{"formula": "LaAg2In2", "sg": "I4/mmm", "xc": "r2SCAN meta-GGA", "mean atoms-in-molecules (AIM) charge on La [e]": 1.60, "mean atoms-in-molecules (AIM) charge on Ag [e]": -0.78, "mean atoms-in-molecules (AIM) charge on In [e]": -0.01}
{"formula": "SnZn2Ba2Ge", "sg": "P-6m2", "xc": "r2SCAN meta-GGA", "theoretical bandgap energy [eV]": 0.00}
{"formula": "Cd2K2TeO6", "sg": "C2/m", "xc": "HSE06 hybrid DFT", "theoretical minimum direct band gap [eV]": 3.40, "theoretical band gap with SOC [eV]": 3.36, "theoretical smallest direct gap including spin–orbit coupling (SOC) [eV]": 3.40}
{"formula": "ThGe2", "sg": "Cmcm", "xc": "r2SCAN meta-GGA", "lightness (L*)": 77, "a* value": 0.00, "b*": 1, "C*ab": 1}
{"formula": "FeY6Ge2", "sg": "P-62m", "xc": "r2SCAN meta-GGA", "d ln M/d ln V": 0.69, "B [GPa]": 62.4}
{"formula": "GaY2Si", "sg": "P21/m", "xc": "r2SCAN meta-GGA", "shear modulus [GPa]": 61.9, "Young's modulus [GPa]": 148, "Poisson's ratio σ": 0.20, "calculated density [g/cm3]": 5.02, "B [GPa]": 82.2, "universal elastic anisotropy (AU)": 0.25}
{"formula": "ZrCu2Sb2O4Se2", "sg": "I4/mmm", "xc": "r2SCAN meta-GGA", "calculated density [g/cm3]": 6.99}
{"formula": "Ti2Mn2Sn", "sg": "Cmmm", "xc": "r2SCAN meta-GGA", "on-site magnetic moment m_Ti [Bohr magnetons]": -0.97, "on-site magnetic moment m_Mn [Bohr magnetons]": 3.21}
{"formula": "Rb3OsH7", "sg": "Fmm2", "xc": "r2SCAN meta-GGA", "mean atoms-in-molecules (AIM) charge on Rb [e]": 0.80, "mean atoms-in-molecules (AIM) charge on Os [e]": 0.48, "mean atoms-in-molecules (AIM) charge on H [e]": -0.41}
{"formula": "La6MgRu2", "sg": "C2/m", "xc": "r2SCAN meta-GGA", "ρ × λ (worst axis) [×10⁻¹⁶ Ω m²]": 41.9}
{"formula": "ZnNiBa2", "sg": "R3m", "xc": "r2SCAN+rVV10", "elastic modulus c11 [GPa]": 39.1, "elastic modulus c12 [GPa]": 19.5, "elastic modulus c13 [GPa]": 7.2, "elastic modulus c33 [GPa]": 22.7, "elastic modulus c44 [GPa]": 2.9, "elastic modulus c14 [GPa]": 1.3}
{"formula": "SnAu3Ag2", "sg": "Cmmm", "xc": "r2SCAN meta-GGA", "mean atoms-in-molecules (AIM) charge on Ag [e]": 0.20, "mean atoms-in-molecules (AIM) charge on Au [e]": -0.37, "mean atoms-in-molecules (AIM) charge on Sn [e]": 0.71}
{"formula": "CuMg2", "sg": "Fddd", "xc": "r2SCAN meta-GGA", "main component Vzz of the EFG tensor at Cu [×10²¹ V/m²]": -3.31, "(Vxx − Vyy)/Vzz at the Cu site": 0.09, "Cu NQCC (absolute value) [MHz]": 17.6, "highest ν_NQR(Cu) [MHz]": 8.81}
{"formula": "ZnPd4Ca2Ge3", "sg": "P-4m2", "xc": "r2SCAN meta-GGA", "plasma frequency ωp [eV]": 5.05, "root-mean-square Fermi velocity [×10⁵ m/s]": 6.24, "ρλ [×10⁻¹⁶ Ω m²]": 12.5, "minimum plasma energy ħω_p [eV]": 4.29, "largest intraband plasma frequency [eV]": 5.39, "ρ0λ along the best axis [×10⁻¹⁶ Ω m²]": 10.5}
{"formula": "AuHfSi", "sg": "C2/m", "xc": "r2SCAN meta-GGA", "elastic modulus c11 [GPa]": 257, "elastic modulus c12 [GPa]": 120, "elastic modulus c13 [GPa]": 111, "elastic modulus c22 [GPa]": 243, "elastic modulus c23 [GPa]": 146, "elastic modulus c33 [GPa]": 229}
{"formula": "RhMoSi", "sg": "Pnma", "xc": "r2SCAN meta-GGA", "d ln M/d ln V": 4.30, "B [GPa]": 248}